DFT results

## Ag-Al compound Ag<sub>6</sub>Al in R-3, no. 148
EAM (force field) results
mean atomic volume: 17 Å³/atom

## PdSeS in P3m1, no. 156, phosphorus replacing sulfur, 1 in 9
PET-OMAD-S (machine-learned potential) results
remark: doubtful: it includes the strain energy of another functional's geometry
substitution energy E<sub>sub</sub>: 0.0 eV

## SrO2 in Immm, (100) surface, 10.5 Å film
DFT-r2SCAN results
electron affinity χ: 1.2 eV

## Cd6S5Se in C2, neutral Cd vacancy (site 2 of 3), 36-atom cell, from the pure elements
MACE-MPA-0 (machine-learned potential) results
defect formation enthalpy ΔH<sub>f</sub>: 2.5 eV

## Nb<sub>3</sub>B<sub>2</sub> (niobium boride) in P4/mbm, no. 127, lead replacing niobium (12-fold site), 16.7% Pb
DFT-r2SCAN results
a: 6.242 angstrom
lattice parameter c: 3.405 angstrom
mean dopant–neighbour distance over the 12 closest atoms: 2.836 angstrom
volumetric strain based on volume per atom: 4.524 %

## Hf<sub>2</sub>Mo<sub>3</sub>Ge<sub>4</sub> (hafnium molybdenum germanide) in P2<sub>1</sub>/c, no. 14, gallium replacing germanium (next to 1 Ge, 3 Hf and 5 Mo), 1 in 16
DFT-r2SCAN results
substitution energy E<sub>sub</sub>: -0.2 eV

## Co-Cu compound CoCu<sub>6</sub> in R-3m, no. 166
AM05 results
electronic density of states near the Fermi level (within about 0.4 eV): 0.512 states/eV per atom
degree of spin polarisation around E<sub>F</sub>: -36.88 %
largest on-site spin moment: 1.482 μB

## Mo-Mn-Fe-Ga compound MoMnFeGa in F-43m, no. 216
DFT-PBEsol results
a: 5.792 angstrom
D<sub>calc</sub>: 9.448 g cm⁻³
average nearest-neighbor distance: 2.508 angstrom
min. internuclear distance: 2.508 angstrom

## T′-La2CuO4 in I4/mmm, Lu substituting for La, 1 in 10
vdW-DF2 results
electronic density of states near the Fermi level (within about 0.4 eV): 0.249 states/eV per atom

## ZnCd<sub>4</sub>STe<sub>2</sub>Se<sub>2</sub> in C2, no. 5
DFT (LDA) results
remark: doubtful: it includes the strain energy of another functional's geometry
mixing energy relative to Cd<sub>4</sub>ZnSTe<sub>4</sub> and Cd<sub>4</sub>ZnSSe<sub>4</sub> in the Imm2 structure: 6.910 meV per atom

## Pt<sub>2</sub>TaS<sub>3</sub>Se<sub>3</sub> in Cm, no. 8
rVV10 results
mean atomic volume: 21 Å³/atom

## Cd2HgZn3Te6 in P31m
DFT-HSE06 results
mean atomic volume: 32 Å³/atom

## MgPb<sub>2</sub>S<sub>3</sub> (magnesium lead sulfide) in Immm, no. 71, (100) surface plane, 7.9 Å film
DFT-PBEsol results
surface formation energy: 0.5 J/m2

## TiSiNbGe<sub>3</sub>(100) surface in C2, no. 5, 8.6 Å film
r2SCAN+SOC results
remark: doubtful: it includes the strain energy of another functional's geometry
surface formation energy: 1.6 J/m2

## V-Rh compound V<sub>4</sub>Rh in C2/m, no. 12, (001) surface plane, 15.7 Å film
DFT-r2SCAN results
surface formation energy: 3.0 J/m2

## ScZrRuCo in F-43m, (110) surface, 8.9 Å film
DFT-HSE06 results
electronic density of states near the Fermi level (within about 0.2 eV): 0.602 states/eV per atom

## Hf<sub>2</sub>AgLiSc<sub>2</sub>Se<sub>8</sub> in Imm2, no. 44
BLYP results
formation energy from the elements: -1.5 eV/atom

## Pt-Ag compound PtAg in R-3m, no. 166
r2SCAN+rVV10 results
remark: doubtful: it includes the strain energy of another functional's geometry
formation energy from the elements: 0.0 eV/atom

## Zr<sub>4</sub>TaNb<sub>3</sub>N<sub>8</sub> (zirconium tantalum niobium nitride) in Amm2, no. 38, neutral oxygen interstitial defect, 32-atom cell
DFT-r2SCAN results
maximum host-atom displacement: 0.330 angstrom

## TiPtS<sub>4</sub> (titanium platinum sulfide) in P-3m1, no. 164, gallium replacing platinum, 1 in 6
r2SCAN+D3(BJ) results
substitution energy E<sub>sub</sub>: -0.1 eV

## CrRu2 in C2/m, (001) surface, 12.0 Å film
DFT-PBEsol results
electronic density of states near the Fermi level (within about 0.2 eV): 1.161 states/eV per atom
degree of spin polarisation around E<sub>F</sub>: 4.37 %
largest on-site spin moment: 1.653 μB

## V-Mo-Fe compound V<sub>6</sub>MoFe in Pm-3, no. 200, neutral antisite vanadium on the molybdenum sublattice, 32-atom cell, from the pure elements
SevenNet-0 (machine-learned potential) results
defect formation enthalpy ΔH<sub>f</sub>: 0.2 eV

## Sc-Sn compound Sc<sub>5</sub>Sn<sub>3</sub> in P6<sub>3</sub>/mcm, no. 193
DFT (LDA) results
electronic density of states near the Fermi level (within about 0.4 eV): 0.819 states/eV per atom

## B<sub>5</sub>N<sub>4</sub>P in Imm2, no. 44, oxygen replacing nitrogen (site 2 of 2), 1 in 20
MACE-MPA-0 (machine-learned potential) results
substitution energy E<sub>sub</sub>: -1.1 eV